Computed values

## Y2ScInN4 [Cm]
HSE06 results
calculated band-gap energy: 2.04 eV

## α-NaAlO2 [R-3m], -0.5% uniaxial strain along [1-100]
PBE0@PBE results
calculated band-gap energy: 7.19 eV

## MgZn<sub>5</sub>Se<sub>3</sub>Te<sub>3</sub> [No. 156]
HSEsol results
calculated band-gap energy: 1.54 eV

## Cd<sub>2</sub>HgTe<sub>3</sub> [No. 156]
PBE+D3(BJ) results
remark: doubtful: so small a gap may close between the k-points
calculated band-gap energy: 0.09 eV

## SiO<sub>2</sub> [No. 56], ε<sub>biax</sub> = +3% in the (100) plane
HSE06@PBE results
calculated band-gap energy: 7.30 eV
experiment: unstrained SiO2 (amorphous, fused silica): band gap = 9.0 eV (298 K)

## Ga<sub>4</sub>Al<sub>2</sub>P<sub>5</sub>As [No. 8], ε<sub>biax</sub> = +2% in the (001) plane
PBE results
calculated band-gap energy: 1.20 eV

## NbN [P63mc]
HSE03 results
calculated band-gap energy: 0.00 eV
experiment: NbN (δ, cubic, Fm-3m): band gap = 0 eV (a metal, no gap)

## Zn<sub>2</sub>InAl<sub>3</sub>O<sub>8</sub> [No. 166]
HSE06 results
calculated band-gap energy: 4.55 eV